| formula | space group | case | method | result |
|---|---|---|---|---|
| B2 CoFe | Pm-3m | - | DFT-LDA | θD from elastic constants 503.4 K |
| hexagonal HfTaNb2C4 | P-6m2 | uniaxially strained by -2.25% along [0001], zero transverse strain | GGA-PBE | density of states within about 0.2 eV of the Fermi energy 0.311 states/eV per atom; energy relative to the unstrained structure 13.66 meV per atom; uniaxial stress σ (positive in tension) -14.80 GPa |
| trigonal LaLuO3 | P3m1 | (0001)-plane biaxial strain: +2%, cell clamped out of plane | GGA-PBEsol | mean nearest-neighbour (NN) spacing 2.286 Å; distance from lanthanum to the closest atom in its first coordination shell 2.363 Å; longest La–X distance (X = first-shell neighbor) 2.637 Å |
| orthorhombic Pt5PdGe2Si | Amm2 | under 3 GPa | GGA-PBEsol | mean atomic volume 14.6 Å³/atom |